[r2SCAN+SOC] monoclinic SnGe (space group Cm), As on the Ge site (As_Ge) (next to 2 Ge and 2 Sn), 1 in 18: N(E) within ~0.4 eV of E_F = 0.123 states/eV per atom
[r2SCAN] tetragonal W4ZrO12 (space group I4/mmm), Nb on the W site (Nb_W), 1 in 8: N(E) within ~0.4 eV of E_F = 0.255 states/eV per atom
[optB88-vdW] tetragonal Al2CuPd (space group P4/mmm): N(E) within ~0.4 eV of E_F = 0.207 states/eV per atom
[r2SCAN+D3(BJ)-ATM] tetragonal Au2Ti (space group I4/mmm): N(E) within ~0.4 eV of E_F = 0.503 states/eV per atom, spin polarization near the Fermi level = 42.36 %, largest on-site spin moment = 0.481 μ_B
[r2SCAN] paramontroseite VO2 (space group Pnma), Pb on the vanadium site (Pb_V), 12.5% Pb: N(E) within ~0.4 eV of E_F = 0.221 states/eV per atom, spin polarization near the Fermi level = 91.27 %, total spin moment m_s of the cell = 5 μ_B, largest on-site spin moment = 0.981 μ_B
[PBEsol+U] rhombohedral Ti2CSb (space group R-3m), neutral Ti vacancy (V_Ti), 28-atom cell: N(E) within ~0.4 eV of E_F = 0.680 states/eV per atom
[rVV10] monoclinic ReMoS2Te2 (space group Cm): N(E) within ~0.4 eV of E_F = 0.303 states/eV per atom
[TASK] trigonal Zn2CaSrSi2 (space group P-3m1), neutral Ca vacancy (V_Ca), 24-atom cell: N(E) within ~0.4 eV of E_F = 0.339 states/eV per atom
[HSE06+D3(BJ)] Hf2Pt3Se5Te5 (space group P1): N(E) within ~0.4 eV of E_F = 0.192 states/eV per atom
[BLYP] Sr2Ni4Mg3Zn3 (space group Cmmm): N(E) within ~0.4 eV of E_F = 0.545 states/eV per atom
[TM] tetragonal Al4Ni3Co3Ta2 (space group I4/mmm) (remark: doubtful: the average over energy may be far from the value at the Fermi level itself, and can even change the other way): N(E) within ~0.4 eV of E_F = 0.674 states/eV per atom
[rVV10] orthorhombic ReW3S4Se4 (space group Pmm2), neutral S-on-Se antisite defect (S_Se) (site 2 of 2), 24-atom cell: N(E) within ~0.4 eV of E_F = 0.251 states/eV per atom, spin polarization near the Fermi level = 5.06 %, total spin moment m_s of the cell = 0.569 μ_B, largest on-site spin moment = 0.199 μ_B